[TASK] In_P in the vicinity of the Al2O3/InP(001) (In-terminated) interface, 4.7 Å into the InP from interface 2, the lower cation-terminated (001) face of InP against Al2O3, at a site bonded to 4 In (remark: one site in one model; includes a wider rearrangement of the stack; not converged with the cell's size; the same calculation in HSE06 missed its lab check): Et − Ev (+4/+3), InP = 0.00 eV, Et − Ev (+3/+2), InP = 0.17 eV